First-principles data

HIO3 [P212121], at 300 K
functional: r²SCAN+rVV10
cutoff frequency for 90% of the phonon heat transport in 100 nm grains: 205 cm-1

Fe₂O₄Si [R3̄], at a temperature of 300 K
functional: r²SCAN+U
cutoff frequency for 50% of the phonon heat transport in 100 nm grains: 118 cm-1
cutoff frequency for 90% of the phonon heat transport in 100 nm grains: 291 cm-1

Pt(NO3)2 [P21/c], at 300 K
functional: r²SCAN+rVV10
cutoff frequency for 90% of the phonon heat transport in 100 nm grains: 123 cm-1

Ga₅O₁₂Yb₃ [Ia3̄d], at a temperature of 300 K
functional: r2SCAN
cutoff frequency for 50% of the phonon heat transport in 100 nm grains: 55 cm-1
cutoff frequency for 90% of the phonon heat transport in 100 nm grains: 168 cm-1

CuF₃ [Im3̄], at a temperature of 600 K
functional: r2SCAN
cutoff frequency for 50% of the phonon heat transport in 100 nm grains: 95 cm-1
cutoff frequency for 90% of the phonon heat transport in 100 nm grains: 341 cm-1

SrB2O4 [Pbcn], at 300 K
functional: r2SCAN
cutoff frequency for 50% of the phonon heat transport in 100 nm grains: 213 cm-1